Calculated properties

formula & space group & system & functional & remark & result \\
\hline
thorium technetium silicide ThTc$_2$Si$_2$ & I4/mmm & yttrium replacing thorium, +1.6% biaxial strain in the (001) plane (indexed on the ordered cell), 1 in 5 & PBEsol & - & density of states within about 0.4 eV of the Fermi energy 0.859 states/eV per atom \\
RuNiAl$_2$ intermetallic & Fm$\bar{3}$m & platinum replacing nickel, 1 of 8 replaced & PBE & - & density of states within about 0.4 eV of the Fermi energy 0.368 states/eV per atom \\
WSiGe & Pmmn & rhenium replacing tungsten (next to 6 Ge and 4 Si), 1 of 8 replaced & r2SCAN & - & density of states within about 0.4 eV of the Fermi energy 0.165 states/eV per atom \\
strontium cobalt manganese oxide Sr$_2$CoMnO$_5$ & P4/mmm & - & r2SCAN & doubtful & density of states within about 0.4 eV of the Fermi energy 0.215 states/eV per atom; spin polarization near E$_F$ -27.82 % \\
Cu$_2$Al$_3$ intermetallic & P$\bar{1}$ & - & r2SCAN & - & density of states within about 0.4 eV of the Fermi energy 0.303 states/eV per atom \\
Hf6Al2CN & C2/m & neutral Hf vacancy (next to 1 C and 1 N), 30-atom cell & PBEsol & - & density of states within about 0.4 eV of the Fermi energy 0.603 states/eV per atom \\
HfZrN2 & R-3m & Mo substituting for Zr, 1 in 7 & PBEsol & - & density of states within about 0.4 eV of the Fermi energy 0.334 states/eV per atom \\
ordered Hf$_{0.5}$Zr$_{0.5}$Se$_{1.5}$Te$_{0.5}$ & P3m1 & - & LDA & - & density of states within about 0.4 eV of the Fermi energy 0.200 states/eV per atom \\
lead cadmium telluride PbCdTe$_2$ & R$\bar{3}$m & aluminum replacing lead, 14.3% Al-doped & optB86b-vdW & - & density of states within about 0.4 eV of the Fermi energy 0.177 states/eV per atom \\
barium platinum gold arsenide Ba$_2$PtAuAs$_2$ & P$\bar{6}$m2 & - & PW91 & doubtful & density of states within about 0.4 eV of the Fermi energy 0.327 states/eV per atom \\
ordered Hf$_{0.5}$Zr$_{0.5}$GeS & P4mm & neutral antisite sulfur on the germanium sublattice, 24-atom host supercell & TPSS & - & density of states within about 0.4 eV of the Fermi energy 0.268 states/eV per atom \\
Li$_2$Mg$_3$As$_2$S & P4/mmm & - & PBE & - & density of states within about 0.4 eV of the Fermi energy 0.180 states/eV per atom \\
orthorhombic PtSi & Pnma & - & r2SCAN & - & density of states within about 0.4 eV of the Fermi energy 0.226 states/eV per atom \\
lutetium ruthenium silicide LuRu$_2$Si$_2$ & I4/mmm & neutral missing lutetium atom, 25-atom host supercell & PBEsol & - & density of states within about 0.4 eV of the Fermi energy 0.503 states/eV per atom \\
Rb3As & P63/mmc & Ge substituting for As, 1 in 6 & r2SCAN & doubtful & density of states within about 0.4 eV of the Fermi energy 0.285 states/eV per atom \\
tantalum tungsten sulfide TaWS$_4$ & P$\bar{6}$m2 & neutral missing sulfur atom (next to 3 W), 24-atom host supercell & PBE & - & density of states within about 0.4 eV of the Fermi energy 0.384 states/eV per atom \\
molybdenum nickel silicide MoNiSi & F$\bar{4}$3m & cobalt replacing nickel, 12.5% Co-doped & PBE & - & density of states within about 0.4 eV of the Fermi energy 1.037 states/eV per atom; spin polarization near E$_F$ 22.49 %; total spin moment per cell 11.59 Bohr magnetons; maximum site-projected spin moment 1.086 Bohr magnetons \\
ordered CoAgSi$_{1.5}$Ge$_{0.5}$ & Pm & - & PBE & - & density of states within about 0.4 eV of the Fermi energy 0.400 states/eV per atom \\
titanium tantalum carbide TiTaC$_2$ & R$\bar{3}$m & - & r2SCAN & - & density of states within about 0.4 eV of the Fermi energy 0.282 states/eV per atom \\
tantalum boride TaB & Fm$\bar{3}$m & neutral oxygen interstitial, 32-atom host supercell & r2SCAN & - & density of states within about 0.4 eV of the Fermi energy 0.188 states/eV per atom \\
NiAs-type NiBi & - & neutral hydrogen interstitial, 32-atom host supercell & r2SCAN & - & density of states within about 0.4 eV of the Fermi energy 0.589 states/eV per atom \\
CuAl$_2$O$_4$ spinel & - & - & PBEsol & doubtful & density of states within about 0.4 eV of the Fermi energy 0.444 states/eV per atom; spin polarization near E$_F$ -78.52 % \\
Ga2AlInAs3Sb & Pmm2 & - & PBEsol & - & density of states within about 0.4 eV of the Fermi energy 0.033 states/eV per atom; mixing energy relative to Ga$_2$Al$_2$As$_3$Sb and Ga$_2$In$_2$As$_3$Sb in the Pmm2 structure -1.502 meV atom⁻¹ \\
TaSiC2 & P3m1 & N substituting for C (next to 4 Ta), 1 in 16 & PBEsol & - & density of states within about 0.4 eV of the Fermi energy 0.272 states/eV per atom \\